Computed values

gas-phase dissociative electron attachment e⁻ + GaH2Me → GaH2⁻ + CH3
functional: B2GP-PLYP-D3(BJ)//ωB97X-D3(BJ)
remark: not checked against measurements
thermodynamic threshold energy at 0 K: 2.11 eV

hydroxylated α-cristobalite SiO<sub>2</sub>(101) with 4.9 single silanols per nm², reaction O-Hf(OMe)3* + H2S → O-Hf(OMe)2(SH)* + MeOH (co-reactant's ligand exchange; following O-H* + Hf(OMe)4 → O-Hf(OMe)3* + MeOH; the grafted Hf is bonded to one O and one OH of the surface), 1.63 nm² cell
functional: ωB97M-V//r2SCAN+rVV10
remark: r2SCAN+rVV10 missed its lab check on barriers
surface reaction barrier from the adsorbed reactant, E<sub>act</sub>: 0.36 eV
apparent activation energy (TS relative to the separated reactants): -0.09 eV
energy barrier of the reverse surface reaction, from adsorbed products: 0.50 eV
overall barrier height, largest energy difference between any state and a later, higher one, counting desorption: 0.88 eV

amorphous 3:2:1 indium-gallium-zinc oxide, In atom (bonded to 5 O; 3.53 Å from the defect) at an O vacancy (charge +2; the missing O was bonded to 2 In, 1 Ga and 1 Zn; nearest metals Zn at 2.5 Å, In at 2.8 Å, Ga at 2.8 Å, In at 3.3 Å and In at 3.5 Å)
functional: HSE06 on r2SCAN geometries
remark: such values missed their lab check, which had only other elements; a learned potential made the glass; includes a lasting rearrangement of the glass; the sign means little, as η is near 1
indium-115 quadrupolar coupling C_Q: 167 MHz

Ru(0001) surface with a 1/4 ML p(2×2) oxygen adlayer in hcp hollow sites, surface Ru atom (bonded to H and 9 Ru, and to P of the adsorbate; 1.1 Å below the adsorbate-free surface's top heavy atom) beside reacted PH3 (split into PH2 (on Ru) and H (on Ru)), coverage 0.99 per nm²
functional: r2SCAN+rVV10
remark: other products may be lower
r(Ru-H): 1.78 Å
shortest Ru-Ru bond distance: 2.63 Å
max. Ru-Ru bond distance: 2.75 Å
Ru(surface)-P(adsorbate) bond distance: 2.28 Å

NbSi<sub>2</sub> [P6<sub>2</sub>22, no. 180], Si<sub>Nb</sub>
functional: r2SCAN + dilute-defect thermodynamics
remark: not checked against measurements
apparent activation energy of defect formation at 300 °C in the perfectly stoichiometric compound: 3.34 eV
apparent defect formation energy at 300 °C, 0.2 at.% excess Nb: 6.88 eV
apparent defect formation energy at 300 °C, 0.2 at.% excess Si: -0.01 eV

gas-phase reaction Ge2H6 → GeH3 + GeH3
functional: a collision-limit estimate on ωB97M-V//PBE0-D3(BJ)
remark: not checked against measurements
log10 of an upper bound on the high-pressure rate constant in s⁻¹ at 200 °C: -13.2
log10 of an upper bound on the high-pressure rate constant in s⁻¹ at 300 °C: -7.9
log10 of an upper bound on the high-pressure rate constant in s⁻¹ at 400 °C: -4.1

loss of one H atom from adsorbed CH<sub>2</sub>C(O)O to the Mo(110) surface, leaving CHC(O)O* and H*
functional: harmonic transition-state theory on optB88-vdW//rev-vdW-DF2
remark: the same calculation in rev-vdW-DF2 missed its lab check on barriers
log10(k<sub>1</sub>/s⁻¹), forward step, T = 200 °C: 2.9
log10(k<sub>1</sub>/s⁻¹), forward step, T = 300 °C: 4.8
log10(k<sub>1</sub>/s⁻¹), forward step, T = 400 °C: 6.2
common logarithm of the rate constant of the back reaction in s⁻¹ per site, at 300 °C and unit coverages: 3.8

BAs [F-43m, no. 216], in tension along [111], other stresses relaxed
functional: DFT (PBEsol)
true tensile stress σ at ε = 1%: 3.25 GPa
true tensile stress σ at ε = 2.5%: 7.87 GPa
true tensile stress σ at ε = 5%: 14.7 GPa
true tensile stress σ at ε = 7.5%: 20.4 GPa
true tensile stress σ at ε = 10%: 24.9 GPa
true tensile stress σ at ε = 12.5%: 27.9 GPa